Computed values

Task: estimate the DFT (r2SCAN) result for monoclinic Ir₂SbAsSe₂ (space group P2₁) (-2.25% [001] uniaxial strain).
Answer: longest Sb bond length in the first coordination shell 2.576 Å and mean transverse strain ε_trans 0.436 %

Q: What does DFT (r2SCAN) give for triclinic rubidium bromide (RbBr₃) (space group P1̄) (remark: without LO-TO splitting)?
A: The highest phonon wavenumber at q = 0 (without LO–TO splitting) is 165 1/cm.

Q: What does HSE06+D3(BJ) give for rhombohedral ordered Ta₀.₂₅Nb₀.₇₅S₂ (space group R3m)?
A: The formation energy is -1.28 eV atom⁻¹.

Q: What does DFT (r2SCAN) give for Pt3TeS5 (space group Cm) (+1.5% uniaxial strain along [010])?
A: The calculated VBM–CBM gap is 0.00 eV.

Task: estimate the MACE-MPA-0 (machine-learned potential) result for tetragonal hafnium tantalum germanide (HfTaGe) (space group I4/mmm).
Answer: mean atomic volume 18.4 Å3/atom

Q: What does r2SCAN+rVV10 give for 2H-WTe2 (space group P63/mmc)?
A: The mean NN distance is 2.726 Å, the unit-cell parameter a is 3.545 Å and the mean Te-site bond distance (CN = 3) is 2.726 Å.

Task: estimate the hybrid DFT (HSE06) result for Sb3S2 (space group R-3m).
Answer: calculated VBM–CBM gap 0.00 eV

Task: estimate the RS-DDH+SOC result for Ag2BiGaS4 (space group I-4) (on the lattice of Ag2BiGaSe4).
Answer: calculated direct gap E_g,dir 1.998 eV

Task: estimate the BLYP result for monoclinic TiIn intermetallic (space group P2₁/m) (remark: doubtful).
Answer: average Fermi velocity 2.263 10⁵ m/s

Task: estimate the DFT (PBEsol) result for tetragonal barium strontium zirconium oxide (Ba₄Sr₂ZrO₈) (space group I4/mmm).
Answer: K_0 84 GPa

Q: What does DFT (PBEsol) give for tetragonal molybdenum zinc antimonide (MoZnSb) (space group I4mm)?
A: The K_0 is 149 GPa.

Q: What does hybrid DFT (HSE06) give for triclinic ordered GaSe₀.₇₅S₁.₂₅ (space group P1) ((001) in-plane biaxial strain of -2.4%)?
A: The calculated direct gap E_g,dir is 1.964 eV.